DFT results

When a C atom (in C2H4O; bonded to H, O and C, and to C of the surface) of reacted MeCHO (turned into C3H7O (with CH3 from the slab, on Si)) on α-cristobalite SiO$_2$ (101) with a trimethylsiloxy grafting density of 2.4 nm⁻² and a surface OH density of 2.4 nm⁻² (adsorption density 0.61 nm⁻²) is calculated with r2SCAN+rVV10 (remark: one of several forms of this termination; other products may be lower), the bond length d(C-H) is 1.10 Å, the bond length d(C-O) is 1.44 Å, the C-C bond distance is 1.52 Å, the carbon–carbon bond length to the surface is 1.51 Å and the z coordinate relative to the highest non-hydrogen atom of the slab without adsorbate is 0.1 Å. When a C atom (in C2H6Ga; bonded to 3 H and Ga; one of 2 alike) of reacted GaMe3 (split into C2H6Ga (on O) and CH3 (on Ga)) on am-InGaZnO$_4$ with a surface OH concentration of 6.9 per nm² (adsorption density 0.86 nm⁻²) is calculated with r2SCAN+rVV10 (remark: one small patch, and a learned potential made the glass; the surface is metastable, as it has a lower form; other products may be lower), the bond length d(C-H) is 1.09 Å, the bond length d(C-Ga) is 1.96 Å and the z coordinate relative to the highest non-hydrogen atom of the slab without adsorbate is 2.5 Å. We ran r2SCAN+rVV10 on a C atom (in C5H13AlO; bonded to 3 H and C; one of 2 alike) of reacted AlMe2(OiPr) (turned into C5H13AlFO (with F from the slab, on Si)) on Si(100)-(2×1), with one F on each dimer atom (coverage 0.85 per nm²) (remark: other products may be lower) and found that its bond length d(C-H) is 1.09 Å, its C-C bond distance is 1.51 Å and its z coordinate relative to the highest non-hydrogen atom of the slab without adsorbate is 1.6 Å. When a C atom (in C2H6Ga; bonded to 3 H and Ga; one of 2 alike) of reacted GaMe3 (split into C2H6Ga (on O) and CH3 (on Mo)) on Mo(110)-(2×1) with 0.5 ML of O in threefold hollow sites (adsorption density 0.89 nm⁻²) is calculated with r2SCAN+rVV10 (remark: other products may be lower), the bond length d(C-H) is 1.09 Å, the bond length d(C-Ga) is 1.95 Å and the z coordinate relative to the highest non-hydrogen atom of the slab without adsorbate is 2.3 Å. We ran r2SCAN+rVV10 on a C atom (bonded to 3 H and C) of intact adsorbed MeCHO on am-HfO$_2$ with a surface OH concentration of 6.7 per nm² (adsorption density 0.84 nm⁻²) (remark: one small patch, and a learned potential made the glass; a bond of the surface opens) and found that its bond length d(C-H) is 1.09 Å, its C-C bond distance is 1.50 Å and its z coordinate relative to the highest non-hydrogen atom of the slab without adsorbate is 0.4 Å. When a C atom (bonded to 3 H and C) of intact adsorbed EtSH on a-Al$_2$O$_3$ with F coverage of 7.2 nm⁻² (adsorption density 0.90 nm⁻²) is calculated with r2SCAN+rVV10 (remark: one small patch, and a learned potential made the glass; the surface is metastable, as it has a lower form; a bond of the surface opens), the bond length d(C-H) is 1.09 Å, the C-C bond distance is 1.51 Å and the z coordinate relative to the highest non-hydrogen atom of the slab without adsorbate is 1.5 Å. We ran r2SCAN+rVV10 on a C atom (bonded to H, 2 C and Mg; one of 4 alike) of intact adsorbed MgCp2 on bare Ir(111) (coverage 0.98 per nm²) (remark: partly dissociated, with a bond stretched by over 18%) and found that its bond length d(C-H) is 1.08 Å, its smallest bond length d(C–C) is 1.37 Å, its upper end of the C–C bond-length range is 1.46 Å, its bond length d(C-Mg) is 2.54 Å and its z coordinate relative to the highest non-hydrogen atom of the slab without adsorbate is 4.1 Å. When a C atom (bonded to 3 H and C) of intact adsorbed EtCOOH on pristine CoSi$_2$(111) terminated by a complete Si–Co–Si triple layer (adsorption density 0.91 nm⁻²) is calculated with r2SCAN+rVV10 (remark: at best metastable, as a reacted form is lower), the bond length d(C-H) is 1.09 Å, the C-C bond distance is 1.52 Å and the z coordinate relative to the highest non-hydrogen atom of the slab without adsorbate is 4.1 Å. We ran r2SCAN+rVV10 on a C atom (bonded to H and 2 C) of intact adsorbed Pt(MeCp)Me3 on O-precovered Ru(0001) (0.25 ML, hcp sites, 2×2) (adsorption density 0.99 nm⁻²) (remark: partly dissociated, with a bond stretched by over 18%) and found that its bond length d(C-H) is 1.08 Å, its smallest bond length d(C–C) is 1.36 Å, its upper end of the C–C bond-length range is 1.46 Å and its z coordinate relative to the highest non-hydrogen atom of the slab without adsorbate is 1.6 Å. We ran r2SCAN+rVV10 on a C atom (bonded to 3 H and Al; one of 4 alike) of gaseous trimethylaluminium dimer (Al2Me6) (free gas-phase molecule) and found that its bond length d(C-H) is 1.09 Å and its bond length d(C-Al) is 1.96 Å. We ran r2SCAN+rVV10 on a C atom (in CH3; bonded to 3 H, and to In of the surface) of reacted GaMe3 (split into C2H6Ga (on P) and CH3 (on In)) on bare, unpassivated (110) InP (adsorption density 0.68 nm⁻²) (remark: other products may be lower) and found that its bond length d(C-H) is 1.09 Å, its C(adsorbate)-In(surface) bond distance is 2.17 Å and its z coordinate relative to the highest non-hydrogen atom of the slab without adsorbate is 1.7 Å. When a C atom (bonded to H and 2 C, and to Ti of the surface; one of 2 alike) of intact adsorbed thiophene on bare, unpassivated (100) TiN (adsorption density 0.86 nm⁻²) is calculated with r2SCAN+rVV10, the bond length d(C-H) is 1.09 Å, the smallest bond length d(C–C) is 1.36 Å, the upper end of the C–C bond-length range is 1.48 Å, the C(adsorbate)-Ti(surface) bond distance is 2.75 Å and the z coordinate relative to the highest non-hydrogen atom of the slab without adsorbate is 2.4 Å. We ran r2SCAN+rVV10 on a C atom (bonded to H, O and 2 C; one of 4 alike) of gaseous tetraisopropoxohafnium (Hf(OiPr)4) (free gas-phase molecule) and found that its bond length d(C-H) is 1.10 Å, its bond length d(C-O) is 1.40 Å and its C-C bond distance is 1.52 Å. When a C atom (bonded to H and 2 C; 3.3 Å above the adsorbate-free surface's top heavy atom) of intact adsorbed pyridine on clean C54 TiSi$_2$(001) surface (adsorption density 0.64 nm⁻²) is calculated with r2SCAN+rVV10 (remark: the thin slab distorts; the surface is metastable, as it has a lower form), the bond length d(C-H) is 1.08 Å, the smallest bond length d(C–C) is 1.36 Å and the upper end of the C–C bond-length range is 1.43 Å. We ran r2SCAN+rVV10 on a C atom (bonded to 3 H and C) of intact adsorbed EtSH on clean monoclinic ZrO$_2$($\bar{1}$11) surface (adsorption density 0.75 nm⁻²) and found that its bond length d(C-H) is 1.09 Å, its C-C bond distance is 1.52 Å and its z coordinate relative to the highest non-hydrogen atom of the slab without adsorbate is 2.5 Å. We ran r2SCAN+rVV10 on a C atom (bonded to H, C and N, and to Co of the surface; one of 2 alike) of intact adsorbed pyrrole on bare Co(0001) (coverage 1.19 per nm²) and found that its bond length d(C-H) is 1.08 Å, its C-C bond distance is 1.43 Å, its bond length d(C-N) is 1.44 Å, its C(adsorbate)-Co(surface) bond distance is 2.08 Å and its z coordinate relative to the highest non-hydrogen atom of the slab without adsorbate is 2.0 Å.